DFT results

crystal & system & functional & remark & ΔE(∞), reactants and products each at infinite separation [eV] \\
\hline
N dangling bond (backed by three Ga) near the interface of Si3N4 on the polar faces of Al0.25Ga0.75N & 0.9 Å into the Al0.25Ga0.75N from interface 2, the N face, (000-1), of Al0.25Ga0.75N against Si3N4, total charge 0, reaction: N• + H2 → N-H + H & HISS & one path at one site in one model; not checked against measurements & -0.29 \\
O-back-bonded Si dangling bond (two Si neighbours plus one O) near SiO2 on Si(001), model 3 & 0.7 Å into the Si from interface 2, total charge 0, reaction: Si• + H2 → Si-H + H & r2SCAN+rVV10 & one path at one site in one model; the same calculation in HSE06 missed its lab check & 1.27 \\